Within r²SCAN+rVV10, Na₅Te₃ (sodium telluride) in Fmmm is found to have a calculated energy band gap of 0.00 eV. NaFePd₂O₆ (sodium iron palladium oxide) in C2/m (compare: mixture) was studied in LDA against the same mixture, where its LDA energy relative to the mixture of competing phases equals 26 meV atom⁻¹. Within spin-polarised G0W0@r²SCAN (with PBE+U's spin-orbit coupling added), rhombohedral F₃Fe in R3̄c (start: r²SCAN) is found to have a spin–orbit-corrected G₀W₀(r²SCAN) bandgap of 5.53 eV, an exchange splitting of the conduction band edge from G0W0 on top of r2SCAN including spin-orbit coupling of 0.00 eV and an energy of the lowest unoccupied d level above the conduction band minimum (G0W0 on r2SCAN, with SOC) of 0.00 eV. RbMgAuSe₂ (rubidium magnesium gold selenide) in Cmme was studied in r2SCAN meta-GGA, where its calculated energy band gap equals 2.55 eV. defect chalcopyrite Al₂CdS₄ was studied in DFT (PBE), where its volumetric mass density equals 3.00 g/cm^3, its E_hull (compound itself excluded from the hull) equals -31 meV atom⁻¹ and its atomization energy per atom equals 3.82 eV atom⁻¹. In experiments on it, the density is 3.06 g/cm³ (thiogallate). Within r2SCAN meta-GGA, Cs₂MgHgF₆ (cesium magnesium mercury fluoride) in Fm3̄m is found to have a volume of 16.6 Å³/atom. Within r²SCAN+rVV10, barium monoferrite (BaFe2S4) in I4/m is found to have a volumetric mass density of 4.02 g/cm^3 and an atomization energy per atom of 4.65 eV atom⁻¹. Within PBEsol+DMFT at 600 K with U = 3.3 eV, paramagnetic, cubic spinel CoFe₂O₄ (u: 3.3, double counting: following, kelvin: 600) is found to have a paramagnetic DMFT band gap of 1.8 eV, a maximum persistent local magnetic moment along one axis in the paramagnetic state (DMFT) of 4.6 μ_B and a max. local √⟨m_z²⟩ (DMFT) of 4.65 μ_B. Within r2SCAN meta-GGA, Zr5As3 in P63/mcm is found to have a volume of 19.5 Å³/atom. Within r2SCAN meta-GGA, perovskite GaO₃Y is found to have a G of 94 GPa and a Young's modulus E of 244 GPa. Within r²SCAN+U, NiV(BO3)2 in R-3 is found to have a volume of 8.8 Å³/atom. Within r²SCANh, InS₂Tl-II in R3̄m is found to have a magnetization M of 0.00 μB per atom. Mg₄Ni₂PtO₈ (magnesium nickel platinum oxide) in I4/mmm was studied in r²SCAN+U, where its maximum local magnetic moment equals 1.66 μ_B, its magnetic polarization J equals 0.00 T and its energy of the lowest non-ferromagnetic order relative to the ferromagnetic state equals -114.6 meV per magnetic atom. Within HSE06 hybrid DFT, AgNiCl₄ (silver nickel chloride) in P2/m is found to have an Eg^HSE06 of 0.93 eV. rock-salt CsF was studied in r2SCAN meta-GGA, where its ε∞ (r2SCAN) equals 2.29. Experimentally, CsF (Fm-3m) has an electronic permittivity of 2.16. Cr₈O₂₅Tl₄ in Cm was studied in r²SCAN+U, where its maximum local magnetic moment equals 2.31 μ_B, its magnetic polarization J equals 0.00 T and its energy of the lowest non-ferromagnetic order relative to the ferromagnetic state equals -10 meV per magnetic atom.